Computed values

amorphous SiO2 with 4.1 OH per nm², B atom (bonded to 3 H, and to O of the surface) of intact adsorbed BH3, coverage 0.69 per nm²
functional: r2SCAN ΔSCF on r2SCAN+rVV10 geometries
remark: its lab check passed, but had no case like this; one small patch, and a learned potential made the glass; the surface is metastable, as it has a lower form; at best metastable, as a reacted form is lower
B 1s binding energy (referenced to the vacuum level of the adsorbate-free surface, calibrated to one measured line): 194.61 eV

amorphous Ga-Zn-O with Ga:Zn = 1:1, O atom (bonded to 2 Ga and 1 Zn; 3.44 Å from the defect) at interstitial H (charge -1; as H on metal; nearest metals Zn at 1.6 Å, Ga at 2.2 Å, Ga at 2.4 Å, Ga at 2.9 Å and Ga at 3.0 Å)
functional: HSE06 on r2SCAN geometries
remark: such values missed their lab check; a learned potential made the glass; usually not the lowest form at this charge
¹⁷O QCC (C_Q): 4.91 MHz